When an InGaZnO₄(11-20) slab in R3m (6.7 Å film) is calculated with r2SCAN meta-GGA, the E_surf is 1.21 J/m². When an ordered CdS₀.₅Se₀.₅(11-20) slab in R3m (8.4 Å film) is calculated with Stillinger-Weber (force field), the E_surf is 0.84 J/m². We ran MACE-MPA-0 (machine-learned potential) on a RuPdZnPb(1 1 0) slab in P4mm (6.8 Å film) and found that its E_surf is 0.73 J/m². When the (010) surface of ZnSiPAs in Cc (11.6 Å film) is calculated with PET-OMat-S (machine-learned potential), the E_surf is 0.72 J/m². When a WCu₅(10-10) slab in P6₃22 (11.7 Å film) is calculated with revPBE (remark: doubtful: it includes the strain energy of another functional's geometry), the E_surf is 2.19 J/m². When an ordered Ta₀.₅Nb₀.₅C(1 1 0) slab in P4/mmm (8.9 Å film) is calculated with DFT (PBEsol), the E_surf is 1.76 J/m². We ran r2SCAN meta-GGA on the (0001) surface of SnO2 in P3221 (10.6 Å film) (remark: doubtful: it includes the strain energy of another functional's geometry) and found that its E_surf is 0.50 J/m². When a hexagonal ZnS(11-20) slab (9.5 Å film) is calculated with DFT-LDA (remark: doubtful: it includes the strain energy of another functional's geometry), the E_surf is 0.60 J/m². When an ordered Sn₀.₅Ge₀.₅Te(0 1 0) slab in Cm (6.4 Å film) is calculated with DFT-LDA (remark: doubtful: it includes the strain energy of another functional's geometry), the E_surf is 0.58 J/m². We ran DFT (PBEsol) on a CuAl₃(1 1 0) slab in P4/mmm (7.9 Å film) and found that its E_surf is 1.30 J/m². We ran DFT (PBEsol) on a hexagonal ReB₂(10-10) slab in P6₃/mmc (10.0 Å film) and found that its E_surf is 3.56 J/m². When a HfTi₂N₃(0 0 1) slab in Immm (9.2 Å film) is calculated with DFT (PBEsol), the E_surf is 2.91 J/m². We ran DFT (PBEsol) on the (11-20) surface of InGaSb2 in P3m1 (6.7 Å film) and found that its E_surf is 0.43 J/m². When an ordered Ga₀.₅Al₀.₅P(11-20) slab in P3m1 (7.7 Å film) is calculated with DFT-LDA (remark: doubtful: it includes the strain energy of another functional's geometry), the E_surf is 0.94 J/m². We ran PET-OMAD-S (machine-learned potential) on a WMo₂Si₆(0 0 1) slab in C222 (6.6 Å film) and found that its E_surf is 1.96 J/m². When the (010) surface of Ni3AgZn4 in Cmmm (6.0 Å film) is calculated with DFT (PBE) (remark: doubtful: it includes the strain energy of another functional's geometry), the E_surf is 1.64 J/m². We ran PET-MAD-S 1.6 (machine-learned potential) on an AlIn₂Ga₃As₆(10-10) slab in P31m (12.3 Å film) and found that its E_surf is 0.53 J/m². We ran PET-OMat-S (machine-learned potential) on an ordered Ge₀.₂₅Si₀.₇₅C(0 1 0) slab in Cm (4.3 Å film) and found that its E_surf is 1.40 J/m². We ran DFT-LDA on the (0001) surface of TiW2 in P-3m1 (11.0 Å film) (remark: doubtful: it includes the strain energy of another functional's geometry) and found that its E_surf is 4.29 J/m². When an AlB2-type MgB₂(11-20) slab in P6/mmm (7.7 Å film) is calculated with DFT (PBE), the E_surf is 2.43 J/m². When a W₂MoSi₄Ge₂(0 0 1) slab in C2 (13.4 Å film) is calculated with DFT (PBEsol) (remark: doubtful: it includes the strain energy of another functional's geometry), the E_surf is 1.76 J/m². We ran DFT (PBE) on a rocksalt SnTe(0 0 1) slab in Fm-3m (9.4 Å film) (remark: doubtful: it includes the strain energy of another functional's geometry) and found that its E_surf is 0.19 J/m². When the (100) surface of beta-tin-type InSb in I-4m2 (8.7 Å film) is calculated with DFT-LDA, the E_surf is 0.55 J/m². We ran DFT (PBE) on a CdIn₂Se₄(1 0 1) slab in I-42m (15.5 Å film) (remark: doubtful: it includes the strain energy of another functional's geometry) and found that its E_surf is 0.46 J/m².